Task: estimate the r2SCAN+SOC result for YTiSi (P4/nmm).
Answer: electronic density of states near the Fermi level (within about 0.4 eV) 0.947 states/eV per atom

Task: estimate the SOGGA result for PbSnC3Si3 (#6).
Answer: electronic density of states near the Fermi level (within about 0.4 eV) 0.263 states/eV per atom

Q: What does DFT-r2SCAN give for MoV2P3 (#155)?
A: The electronic density of states near the Fermi level (within about 0.4 eV) is 0.493 states/eV per atom and the MoP–VP mixing energy (P-6m2 endmembers as reference) is -11.19 meV/atom.

Q: What does vdW-DF-cx give for V2TiC2 (#12)?
A: The electronic density of states near the Fermi level (within about 0.4 eV) is 0.446 states/eV per atom.